Computed values

We ran AM05 on MnGa in P213 and found that its total magnetic moment per atom is 1.03 μB per atom.
When Co₃Ga₂Ge in Cmmm is calculated with DFT (r2SCAN), the total magnetic moment per atom is 0.32 μB per atom.
We ran rVV10 on Co₂CrSe₄ in P-42m and found that its total magnetic moment per atom is 0.29 μB per atom.
We ran BEEF-vdW on CeRbS₂ in R-3m and found that its total magnetic moment per atom is 0.25 μB per atom.
We ran hybrid DFT (HSE06) on NiAs-type CrSe (remark: not the ground state) and found that its total magnetic moment per atom is 2.00 μB per atom.
We ran DFT (r2SCAN) on Cu₂GeO₄ in Fddd (ε_biax = -1% in the (110) plane) and found that its total magnetic moment per atom is 0.00 μB per atom.
When Ag₄ScTi in P4/mmm is calculated with DFT (r2SCAN), the total magnetic moment per atom is 0.13 μB per atom.
We ran DFT (PBEsol) on Mn₃Pt₂ in P4/mmm (+2% axial strain in the [100] direction) (remark: not the ground state; doubtful) and found that its total magnetic moment per atom is 1.81 μB per atom.
We ran PBEsol+U on cubic F₆MnZr (under biaxial strain of +1% in the (001) plane, other dimensions fixed) and found that its total magnetic moment per atom is 0.62 μB per atom.
We ran N12 on Hg₃MnSe₄ in P-42m and found that its total magnetic moment per atom is 0.00 μB per atom.
When CaF₆Re in R-3 (under biaxial strain of +2% in the (11-20) plane, other dimensions fixed) is calculated with hybrid DFT (HSE06), the total magnetic moment per atom is 0.38 μB per atom.
When AuFeP₂Sr₂ in P-6m2 is calculated with PBEsol+SOC (remark: not the ground state), the total magnetic moment per atom is 0.39 μB per atom.
We ran r2SCAN+D3(BJ)-ATM on CaCuF₆ in R-3 (ε_biax = +0.8% in the (0001) plane) and found that its total magnetic moment per atom is 0.12 μB per atom.
When Al₃Co₂Rh in P4/mmm is calculated with DFT (r2SCAN), the total magnetic moment per atom is 0.09 μB per atom.
When NbCo4Ag in F-43m is calculated with PBEsol+SOC, the total magnetic moment per atom is 0.51 μB per atom.
When CoCu₃ in R-3m is calculated with DFT (r2SCAN), the total magnetic moment per atom is 0.46 μB per atom.